DFT results

Task: estimate the r2SCAN result for substitutional P on the As site (P_{As}) in In4N2AsSb in Pmm2 (1 out of 4).
Answer: near-Fermi-level density of states (DOS, window half-width ≈ 0.4 eV) 0.175 states/eV per atom

Task: estimate the PBEsol result for the (100) surface of ZrMn2P2 in I4/mmm (7.6 Å film) (remark: doubtful).
Answer: near-Fermi-level density of states (DOS, window half-width ≈ 0.2 eV) 1.093 states/eV per atom

Task: estimate the GAM result for a (001) film of La3Ga2Ge4 (about 8 Å thick (on the ordered crystal's own axes)).
Answer: near-Fermi-level density of states (DOS, window half-width ≈ 0.2 eV) 0.526 states/eV per atom

Task: estimate the HSE06 result for Al2Ga4AsP5 in P1.
Answer: calculated band gap 2.27 eV

Task: estimate the LDA result for substitutional Si on the Ge site (Si_{Ge}) (site 1 of 2) in ZrTiGe2O8 in P2 (1 out of 4) (remark: doubtful: it includes the strain energy of another functional's geometry).
Answer: substitution energy -3.07 eV

Task: estimate the HSE06 result for a neutral C-on-Si antisite defect (C_{Si}) (site 5 of 7) in TiSi7C8 in Cm (64-atom supercell, referenced to the pure elements).
Answer: E_f 4.03 eV

Q: What does r2SCAN give for YScCu2 in P4/mmm?
A: The atomic volume is 18.8 Å³ per atom.

Q: What does PBEsol give for a neutral vacancy on the Nb sublattice (V_{Nb}) (next to 3 Mo, 6 Nb, 1 Ta and 4 W) in TaNb3W3Mo in R3m (32 atoms/cell)?
A: The near-Fermi-level density of states (DOS, window half-width ≈ 0.4 eV) is 0.757 states/eV per atom.